Computed values

crystal, space group, functional, mean atomic volume [A^3/atom]
AgNaSeTe2, No. 15, r2SCAN, 30
InTaTe4, P2/c, HSE06, 31